| Compound | Case | Theory | Remark | Ga Bader charge [e] | Total Bader charge on the ligands [e] | Displacement of the Ga atom away from the surface [Å] | Shortest gallium–surface bond length [Å] | Number of bonds still linking the Ga atom to the surface |
|---|---|---|---|---|---|---|---|---|
| GaN(0001), with three F for every four top Ga atoms | top Ga atom (originally bonded to 3 N and 3 F) carrying 2 Cl (the surface has 2 F fewer), 1.40 nm² cell | r²SCAN+rVV10 | the polar slab has an unscreened field | 1.79 | -1.16 | -0.09 | 1.94 | 4 |